Calculated properties

CH3CHCH2 adsorbed on Rh(100)
functional: r²SCAN+rVV10//rev-vdW-DF2
remark: the same calculation in rev-vdW-DF2 missed its lab check
E_ads (negative if bound): -1.71 eV
E_form using CH4 gas and H2 gas as references: 1.46 eV

atomic Cl adsorbed on Ni/Si-terminated NiSi(111) precovered with 1.7 CH2CHCH2 per nm², 1.16 nm² cell
functional: optB88-vdW//rev-vdW-DF2
remark: the same calculation in rev-vdW-DF2 missed its lab check on clean surfaces
E_ads (negative if bound): -3.90 eV
E_ads − E_ads(clean surface), positive if weaker: -0.08 eV

NH3 adsorbed on Ru(10-15) precovered with 1.8 (Cp) per nm², 1.69 nm² cell
functional: RPBE//rev-vdW-DF2
remark: the same calculation in rev-vdW-DF2 missed its lab check on clean surfaces
E_ads (negative if bound): -0.41 eV

1,5-COD on Ir(100), cod: 1,5-cyclooctadiene
functional: optB88-vdW//rev-vdW-DF2
remark: the same calculation in rev-vdW-DF2 missed its lab check
E_ads (negative if bound): -2.72 eV
E_form using CH4 gas and H2 gas as references: 5.41 eV

C2H4 on a-HfO2 with 6.7 F per nm², coverage 0.84 per nm², intact
functional: r²SCAN+rVV10
remark: not checked against measurements; one small patch, and a learned potential made the glass; the surface is metastable, as it has a lower form
adsorption energy E_ads (negative = exothermic): -0.66 eV

Zn(C2H5)2 adsorbed on Mo(110) with an I precoverage of 5.3 nm⁻², 1.12 nm² cell
functional: RPBE//rev-vdW-DF2
remark: the same calculation in rev-vdW-DF2 missed its lab check on clean surfaces
E_ads (negative if bound): 0.96 eV

NH2 adsorbed on diamond(111), with one H on each top C atom, coverage 1.14 per nm², intact
functional: r²SCAN+rVV10
remark: not checked against measurements; at best metastable, as a reacted form is lower in r2SCAN+rVV10
adsorption energy E_ads (negative = exothermic): -0.19 eV